DFT results

With SCAN, we obtain for NaCl-type indium monophosphide (+1% biaxial strain in the (110) plane, other dimensions held) a calculated bandgap of 0.0 eV. Experiment gives InP (phase not stated) a band gap of 1.35 eV (direct, unstrained).